When a neutral manganese antisite on the tungsten site in WCrMn$_{4}$ (No. 216) (24-atom simulation cell) is calculated with TM, the D(E) averaged from about 0.4 eV below to about 0.4 eV above E$_{F}$ is 1.313 states/eV per atom, the DOS spin polarization near E$_{F}$ is -9.16 % and the largest on-site spin moment is 2.654 μ_B.